With r²SCAN, we obtain for the neutral bismuth vacancy (V(Bi)) in Bi3Au2Na3 in Cmcm a net moment change per monovacancy (ΔM_vac) of 0.00 μ_B.

With r²SCAN, we obtain for the neutral oxygen vacancy (V(O)) in orthorhombic NbSrO3 a net moment change per monovacancy (ΔM_vac) of 0.00 μ_B.